compound, symmetry, theory, remark, "energy of mixing ΔE_mix (reference states: MnCoP and FeCoP, both in space group Pnma) [meV atom⁻¹]"
MnFeCo2P2, Pmn21, r2SCAN meta-GGA, doubtful: it includes the strain energy of another functional's geometry, 4.765